Calculated properties

gas-phase reaction [ZnCl(OAc)]2 → 2 ZnCl(OAc) / a collision-limit estimate on r2SCAN-D4//PBE0-D3(BJ) (remark: not checked against measurements) / upper-bound log10 k(p→∞) at 200 °C, with k in s⁻¹ 6.1 / upper-bound log10 k(p→∞) at 300 °C, with k in s⁻¹ 8.4 / upper-bound log10 k(p→∞) at 400 °C, with k in s⁻¹ 10.0